[r2SCAN] Y4PbGe3O14 (space group #166): energy of formation = -2.71 eV/atom